- BN [F-43m], C on N's site next to a vacancy of N, charge +1, spin 1/2, about Cs symmetry, nucleus: B with 4 N at 1.55 to 1.60 Å, 2.41 Å from the atom with the most spin: DD-PBE0 on HSE06 geometries isotropic ¹¹B hyperfine coupling a 5.53 MHz, axial ¹¹B hyperfine coupling b (A∥ = a + 2b) 0.90 MHz, quadrupole coupling eQVzz/h of ¹¹B 0.66 MHz, net spin on the atom (in its Voronoi cell) 0.007 electrons